crystal, functional, remark, result
"NiSi(111) (Pnma) on PtSi(100) (Pnma), coincidence cell 2", r²SCAN+rVV10, -, interface separation energy 3.05 J m-2; smallest cross-interface atomic separation 2.21 Å; contact potential difference Φ(NiSi) − Φ(PtSi) -0.708 eV
BaPd(010) (Cmcm) on TaB2(10-11) (P6/mmm), r²SCAN+rVV10, -, interface separation energy 1.35 J m-2; smallest cross-interface atomic separation 2.87 Å; contact potential difference Φ(BaPd) − Φ(TaB2) -2.39 eV
Pm-3m ScF3(100) on I4/mmm SnF4(001), r²SCAN+rVV10, -, interface separation energy 0.731 J m-2; smallest cross-interface atomic separation 2.00 Å; interface dipole -0.467 eV
BN(0001) (P63/mmc) on BaMg2Sb2(0001) (P-3m1), r²SCAN+rVV10, -, interface separation energy 0.388 J m-2; smallest cross-interface atomic separation 2.62 Å; interface dipole -1.19 eV
P63/mmc WSe2(0001) on P42/mnm MgH2(110), r²SCAN+rVV10, -, interface separation energy 0.273 J m-2; smallest cross-interface atomic separation 2.88 Å; interface dipole -0.0619 eV
Cmcm ZrSi(001) on P63mc AlN(10-10), r²SCAN+rVV10, this method failed a lab check: work of separation, interface separation energy 2.79 J m-2
"ZrO2(100) (P42/nmc) on BaO(100) (Fm-3m), coincidence cell 2", r²SCAN+rVV10, -, interface separation energy 1.25 J m-2; smallest cross-interface atomic separation 2.06 Å; interface dipole 2.44 eV
Si3N4(0001) (P63/m) on Si(111) (Fd-3m), r²SCAN+rVV10, -, interface separation energy 2.80 J m-2; smallest cross-interface atomic separation 1.78 Å; interface dipole -0.429 eV
GeSe(100) (Pnma) on La2O2Te(101) (I4/mmm), r²SCAN+rVV10, -, interface separation energy 0.485 J m-2; smallest cross-interface atomic separation 2.99 Å; interface dipole 1.12 eV
NaCl(100) (Fm-3m) on CuCrO2(1-102) (R-3m), r²SCAN+rVV10, -, interface separation energy 0.475 J m-2; smallest cross-interface atomic separation 2.35 Å; interface dipole -0.831 eV
NdSb(100) (Fm-3m) on BaSnO3(100) (Pm-3m), r²SCAN+rVV10, this method failed a lab check: work of separation, interface separation energy 1.33 J m-2
"RhSi(110) (P213) on SnO2(110) (P42/mnm), coincidence cell 4", r²SCAN+rVV10, this method failed a lab check: work of separation, interface separation energy 1.73 J m-2
Pmmn Cu3Ge(001) on R-3m MgCN2(01-12), r²SCAN+rVV10, this method failed a lab check: work of separation, interface separation energy 0.659 J m-2
TaN(100) (Fm-3m) on HfO2(111) (Fm-3m), r²SCAN+rVV10, this method failed a lab check: work of separation, interface separation energy 1.89 J m-2
Fm-3m LaMg3(110) on Pnma YF3(010), r²SCAN+rVV10, this method failed a lab check: work of separation, interface separation energy 0.565 J m-2
Mg3P2(110) (Ia-3) on CdSe(110) (F-43m), r²SCAN+rVV10, -, interface separation energy 1.32 J m-2; smallest cross-interface atomic separation 2.50 Å; interface dipole -0.565 eV
P42/mnm TiO2(110) on I-42d CuInSe2(101), r²SCAN+rVV10, -, interface separation energy 0.679 J m-2; smallest cross-interface atomic separation 2.19 Å; interface dipole -0.0243 eV
CdAs2(110) (I4122) on RbDyO2(0001) (R-3m), r²SCAN+rVV10, -, interface separation energy 0.932 J m-2; smallest cross-interface atomic separation 2.21 Å; interface dipole 4.20 eV
F-43m InP(100) on Cmce LaOS(201), r²SCAN+rVV10, -, interface separation energy 0.867 J m-2; smallest cross-interface atomic separation 2.12 Å; interface dipole 0.901 eV
ZrS2(0001) (P-3m1) on BaF2(111) (Fm-3m), r²SCAN+rVV10, -, interface separation energy 0.232 J m-2; smallest cross-interface atomic separation 2.98 Å; interface dipole 0.173 eV
LiCl(100) (Fm-3m) on ZrO2(111) (Fm-3m), r²SCAN+rVV10, -, interface separation energy 0.413 J m-2; smallest cross-interface atomic separation 1.95 Å; interface dipole 0.0101 eV
Fm-3m NaI(100) on Fm-3m BaSe(100), r²SCAN+rVV10, -, interface separation energy 0.562 J m-2; smallest cross-interface atomic separation 3.03 Å; interface dipole 0.873 eV
"P63mc ZnO(11-20) on P42/nmc ZrO2(100), fit 2", r²SCAN+rVV10, -, interface separation energy 1.35 J m-2; smallest cross-interface atomic separation 1.87 Å; interface dipole 1.09 eV
BaHCl(001) (P4/nmm) on Ag2BaGeS4(001) (I-42m), r²SCAN+rVV10, -, interface separation energy 0.275 J m-2; smallest cross-interface atomic separation 3.07 Å; interface dipole 0.0771 eV
ZnSe(110) (F-43m) on Sr2Ta2O7(010) (Cmcm), r²SCAN+rVV10, -, interface separation energy 0.766 J m-2; smallest cross-interface atomic separation 2.09 Å; interface dipole 1.28 eV
"NaI(110) (Fm-3m) on CdZnTe2(100) (P-4m2) [zincblende (110)], coincidence cell 2", r²SCAN+rVV10, -, interface separation energy 0.539 J m-2; smallest cross-interface atomic separation 2.97 Å; interface dipole -0.642 eV
Tb(0001) (P63/mmc) on AlN(0001)A (P63mc), r²SCAN+rVV10, this method failed a lab check: work of separation, interface separation energy 3.42 J m-2
Nb3Te(110) (Pm-3n) on CaTiO3(100) (Pnma), r²SCAN+rVV10, this method failed a lab check: work of separation, interface separation energy 2.30 J m-2
ZrN(100) (Fm-3m) on Sb2Te(0001) (P-3m1), r²SCAN+rVV10, -, interface separation energy 0.954 J m-2; smallest cross-interface atomic separation 3.01 Å; contact potential difference Φ(ZrN) − Φ(Sb2Te) -2.13 eV
Fm-3m LiF(100) on I-42d AgAlS2(101), r²SCAN+rVV10, -, interface separation energy 0.623 J m-2; smallest cross-interface atomic separation 1.80 Å; interface dipole -2.84 eV
Fm-3m YP(100) on Fm-3m CdO(100), r²SCAN+rVV10, this method failed a lab check: work of separation, interface separation energy 1.27 J m-2
Pnma Co2Si(001) on Pnma MoO3(100), r²SCAN+rVV10, this method failed a lab check: work of separation, interface separation energy 1.31 J m-2